ordered Hf0.75Zr0.25SiSe (No. 107) by PBE (remark: doubtful: it includes the strain energy of another functional's geometry) -> energy of mixing from ZrSiSe and HfSiSe in the P4/nmm structure -1.348 meV/atom